Simulation summary

- ZnHg2STe2 (P3m1): PET-MAD-S 1.6 (machine-learned potential) V/N 30 Å3/atom
- Pb2Cd2S3Se (Pmm2): WC V/N 30 Å3/atom
- ordered Ga0.5Al0.5As (#8): GGA-PBEsol E_form -0.4 eV per atom
- Ni7Zn3 (#12), ferromagnetically ordered: GGA-PBEsol V/N 11 Å3/atom